First-principles data

Q: What does mTASK give for LiCrSe2 (lithium chromium selenide) (#160)?
A: The mean electron mass is 0.73 m_e.

Q: What does HISS give for Au2ZnGeTe4 (#82)?
A: The mean electron mass is 0.04 m_e.

Task: estimate the rSCAN result for RbTaOBr4 (C2) (remark: doubtful).
Answer: mean electron mass 1.43 m_e

Q: What does SOGGA give for Ag2CdSiSe3Te (#8) (remark: doubtful: the gap is so narrow that the bands may be inverted)?
A: The mean electron mass is 0.06 m_e.

Task: estimate the DFT-LDA result for CsY2TlTe4 (cesium yttrium thallium telluride) (#187).
Answer: mean electron mass 0.55 m_e

Task: estimate the DFT-LDA result for MgAlPSe (#160).
Answer: mean electron mass 0.37 m_e

Q: What does r²SCAN give for Cd3ZnSe3Te (Cm)?
A: The mean electron mass is 0.10 m_e.

Task: estimate the GGA-PBEsol result for ordered Zr1.5Ti0.5N2O (#8) (remark: doubtful).
Answer: mean electron mass 1.13 m_e

Q: What does GGA-PBEsol give for CaY2TiO6 (calcium yttrium titanium oxide) (#146) (remark: doubtful)?
A: The mean electron mass is 3.74 m_e.

Task: estimate the r²SCAN result for AgHg2GaSeS3 (#8).
Answer: mean electron mass 0.07 m_e

Task: estimate the GGA-PBEsol result for SrYAgSSe2 (#63).
Answer: mean electron mass 0.64 m_e

Q: What does DFT-LDA give for Ag2CdSiS4 (#121)?
A: The mean electron mass is 0.16 m_e.